Simulation summary

Calculations on Ba11Au12Bi12 in P6322, no. 182 with r2SCAN meta-GGA yield a ΔHf of -0.85 eV/atom.
Calculations on NdMoN3 in R3c with r2SCAN meta-GGA yield a ΔHf of -1.03 eV/atom.
With r²SCAN+rVV10, we obtain for PbHg10RuSe4S8 in P1, no. 1 a ΔHf of -0.21 eV/atom.
Calculations on Ti2Co in I4/mmm with r2SCAN meta-GGA yield a ΔHf of -0.26 eV/atom.
With r2SCAN meta-GGA, we obtain for yttrium oxycarbonate (Y2O2(CO3)) in C2/c, no. 15 a ΔHf of -3.09 eV/atom.
Calculations on PbSbF7 in P-1, no. 2 with r2SCAN meta-GGA yield a ΔHf of -2.57 eV/atom.
With HSEsol, we obtain for Cu16CdBe7SnSi7Te32 in P-42m, no. 111 a ΔHf of -0.26 eV/atom.
Calculations on Cr5O12 in R-3, no. 148 with r²SCAN+U yield a ΔHf of -1.84 eV/atom. Measurements on Cr5O12 (Pbcn) find a formation enthalpy of -2935.1 kJ/mol (298 K).
Calculations on Rb2ScInSe4 in R-3m, no. 166 with r2SCAN meta-GGA yield a ΔHf of -1.44 eV/atom.
Calculations on Cs6InGaNb8W8O48 in P1, no. 1 with r²SCAN+U yield a ΔHf of -2.55 eV/atom.
With r²SCAN+rVV10, we obtain for K2Pb(OH)6 in R-3 a ΔHf of -1.31 eV/atom.
With r²SCAN+U, we obtain for Sr16CuCr7W8O48 in P-1 a ΔHf of -2.76 eV/atom.
With r2SCAN meta-GGA, we obtain for clinopyroxene zinc metasilicate a ΔHf of -2.46 eV/atom. Measurements on it find a formation enthalpy of -1262 kJ/mol (monoclinic, 298 K).
Calculations on RbZr2Ir3Pt2Al2As2 in P-3m1 with r2SCAN meta-GGA yield a ΔHf of -0.94 eV/atom.
With GGA-PBEsol, we obtain for Hf7Al3B20 in P6/mmm a ΔHf of -0.72 eV/atom.
With r2SCAN meta-GGA, we obtain for 2H-tungsten disulfide a ΔHf of -0.91 eV/atom. Measurements on WS2 (P63/mmc) find a formation enthalpy of -259.41 kJ/mol (298 K).
With r²SCANh, we obtain for HgGaO2 in C2/m, no. 12 a ΔHf of -1.39 eV/atom.
With r2SCAN meta-GGA, we obtain for ScMgGe2 in Cmcm a ΔHf of -0.39 eV/atom.
Calculations on dititanium oxide (Ti2O) in P42/mnm, no. 136 with r2SCAN meta-GGA yield a ΔHf of -1.93 eV/atom.
Calculations on zinc pyrovanadate (Zn2V2O7) in P-1, no. 2 (spin-unpolarized) with r²SCANh yield a ΔHf of -2.25 eV/atom.
With r2SCAN meta-GGA, we obtain for SrB2Se4 in Cccm, no. 66 a ΔHf of -0.82 eV/atom.
Calculations on Cu2MgZrO4 in P2/m with r2SCAN meta-GGA yield a ΔHf of -2.27 eV/atom.
Calculations on CaMgAl2Te2S3 in P3m1 with r²SCAN+rVV10 yield a ΔHf of -1.34 eV/atom.
With r2SCAN meta-GGA, we obtain for CrPa2O8 in P-1, no. 2 a ΔHf of -3.07 eV/atom.
Calculations on HfMoSi2N5 in R3m, no. 160 with r2SCAN meta-GGA yield a ΔHf of -1.07 eV/atom.
With r²SCAN+U, we obtain for Mn2AuInTe2O12 in P-1 a ΔHf of -1.36 eV/atom.
Calculations on vanadium tetrafluoride (VF4) in C2/c, no. 15 with r²SCAN+U+rVV10 yield a ΔHf of -2.96 eV/atom. As measured, VF4 (hexagonal) has a formation enthalpy of -1403.3 kJ/mol (298 K).
Calculations on K2Pb2O3 in I213 with vdW-DF-cx yield a ΔHf of -1.32 eV/atom.
With r2SCAN meta-GGA, we obtain for CaEu2Zn in P4/mmm, no. 123 a ΔHf of -0.15 eV/atom.
Calculations on Zn4ScTe6 in C2/m, no. 12 with r²SCAN+rVV10 yield a ΔHf of -0.65 eV/atom.
Calculations on CdSnF6 in P21/c (no spin) with r²SCAN+rVV10 yield a ΔHf of -2.67 eV/atom.
Calculations on VReCo2B2 in Pmn21, no. 31 with r2SCAN meta-GGA yield a ΔHf of -0.44 eV/atom.